First-principles data

In2Al2P2AsSb in #25 by HSE03 (remark: doubtful: it includes the strain energy of another functional's geometry) -> alloy formation enthalpy from the Pmm2 parent compounds In4P2AsSb and Al4P2AsSb 10.29 meV atom⁻¹